[r2SCAN] kesterite Cu2MgSnSe4: magnetic moment = 0.00 μ_B/atom
[HSE06] Ba2CeO4 (space group P-62m): calculated band-gap energy = 3.92 eV
[strained cells' levels (r2SCAN, without spin-orbit coupling)] MgSn4Te5 (space group I4/m), temperature: 600, bands: hse06, carriers: holes, doping: 19: deformation potential constant for holes = 3.0 eV
[r2SCAN's bands fitted to HSE06's (with spin-orbit coupling)] Cu2HgSiTe4 (space group I-4), temperature: 600, bands: hse06, carriers: electrons, doping: 19: E_g of the adopted band structure in HSE06 with spin-orbit interaction = 0.82 eV
[r2SCAN] CaAgI3 (0001) (space group R-3): valence band maximum below the vacuum level = 6.60 eV
[HSE06+D3] CuTa2HS4 (space group Pmma): calculated band-gap energy = 1.06 eV
[r2SCAN] ScAl19N18 (space group P3m1): theoretical density = 3.22 g/cm3, energy relative to competing phases = 61 meV/atom, atomisation energy per atom = 5.69 eV/atom, DOS at E_F = 0.04 per eV per atom
[r2SCAN] Be12SiB6 (space group P1): variation of reflectance R with polarisation at 633 nm = 6 points, a* minus b* in the CIE L*a*b* colour space = 36
[r2SCAN+rVV10] CaCdSi2As4 (space group I-4): calculated direct band gap = 0.35 eV
[r2SCAN+U with the gap of HSE06, with independent particles] Rh2WO6 (space group P42/mnm), gap: HSE06, wavelength: 334, period: 90, width: 27, height: 137: film refractive index at 334 nm = 2.74, thin-film extinction coefficient (k) at λ = 334 nm = 1.98
[r2SCAN] α-TiO (space group C2/m), (010) surface: E_vac − E_F = 2.67 eV [measured: TiO (phase not stated): work function = 4.7 eV (photoemission spectroscopy)]
[r2SCAN+U] CrTiSbO6 (space group P2/c): theoretical density = 5.66 g/cm3, energy relative to competing phases = 62 meV/atom
[r2SCAN+rVV10] Sb2O2ClF (110) (space group Pc): surface energy σ = 0.22 J/m²
[r2SCAN] Sr3Nb4O8Te (space group P21/m), temperature: 300: average LTC at 300 K excluding isotope scattering, from r2SCAN Boltzmann transport calculations = 8.31 W m-1 K-1, Γ_4ph/Γ_total of heat-carrying phonons at 300 K (r2SCAN, BTE) = 5.3 %, κ-weighted median phonon MFP (r2SCAN, BTE, 300 K) = 20.3 nm
[r2SCAN] Ni3Zn (space group Pm-3m): magnetic moment = 0.36 μ_B/atom
[r2SCAN0] RbYHf2O6 (space group C2/m): magnetic moment = 0.00 μ_B/atom
[r2SCAN+rVV10] InAs (space group R3m): calculated band-gap energy = 0.17 eV [measured: InAs (phase not stated): band gap = 0.36 eV (300 K, thermal band gap)]
[r2SCAN] NdCrSe3 (space group Pnma) (remark: 4f moments left out): maximum local magnetic moment = 2.89 μ_B, magnetization = 0.00 T, ferromagnetic stabilization energy relative to the lowest competing magnetic order = -10 meV per magnetic atom
[r2SCAN] rock-salt YN: theoretical density = 5.83 g/cm3, energy relative to competing phases = -334 meV/atom, atomisation energy per atom = 6.41 eV/atom [measured: density = 5.887 g/cm³ (X-ray), cohesive energy = 1197 kJ/mol (heats of formation)]
[r2SCAN, from the Fermi surface] Mo2I (space group P-3m1): average plasma frequency = 6.67 eV
[PBEsol] Ti3CdN (space group Pm-3m): theoretical density = 6.34 g/cm3, energy relative to competing phases = -4 meV/atom, DOS at E_F = 0.92 per eV per atom
[r2SCAN+rVV10] Rb2Tl2HgMn5Te8 (space group P21212): theoretical density = 6.00 g/cm3, energy relative to competing phases = 16 meV/atom, atomisation energy per atom = 3.12 eV/atom
[r2SCAN] Ga4Al3Ge14P7 (space group Pmm2): shear elastic modulus = 55 GPa, modulus of elasticity = 134 GPa
[anisotropic Eliashberg theory in r2SCAN] LaRh3B2 (space group P6/mmm), spin-orbit: if heavy: superconducting transition temperature from anisotropic Eliashberg theory in r2SCAN, including any correction for spin-orbit coupling = 7.4 K